At the DFT-HSE06 level, the (100) surface of Ba2MgF6 (I4/mmm) (8.0 Å film) shows an electron affinity of 1.1 eV.

At the DFT-PBEsol level, the point defect V$_\text{Sb}^{×}$ (5-fold site) in a sheet of BiSb$_{2}$GaSe$_{6}$ (periodic cell with 20 atoms) (remark: doubtful) shows an ionization energy of 5.4 eV.

At the DFT-r2SCAN level, Cd4Al6O12Te (I-43m) shows a lattice constant a of 8.976 Å.

At the optB88-vdW level, MnAlTe$_{4}$ (P2/m, monoclinic) shows a density of states within about 0.2 eV of the Fermi level of 0.503 states/eV per atom, a spin polarisation near the Fermi level of 18.13 % and a largest spin moment on one atom of 3.085 μB.